Calculated properties

| Formula | Space group | Case | Method | Result |
|---|---|---|---|---|
| KTmZrSe4 | P2/c, no. 13 | - | r2SCAN+rVV10 | energy of formation -1.83 eV/atom |
| Ag5Au4Al | P4/m, no. 83 | (211)-oriented surface, slab: large | r2SCAN | adsorption energy of H2O by r2SCAN -0.56 eV; adsorption energy of NH3 by r2SCAN -0.85 eV; adsorption energy of H2O less that of NH3 by r2SCAN 0.29 eV |
| BaCuSb | P63/mmc, no. 194 | - | r2SCAN | density 6.11 g/cm³; energy above competing phases -19 meV/atom; cohesive energy 3.67 eV/atom; states at Fermi level 0.05 per eV per atom |
| Nb5Sn4 | I4/m, no. 87 | - | LDA | bulk modulus 110 GPa |
| Zn2OH(OH) | Cmc21, no. 36 | - | r2SCAN | volume 10.6 Å³/atom |
| Sr12Ti10GeSiO36 | P2/m | (10-3) surface | r2SCAN | surface energy 1.26 J/m2 |
| BaCuN | P42/mmc | - | r2SCAN+rVV10 | net moment 0.00 μB/atom |
| GaTaF6 | P1, no. 1 | - | r2SCAN | energy of formation -3.06 eV/atom |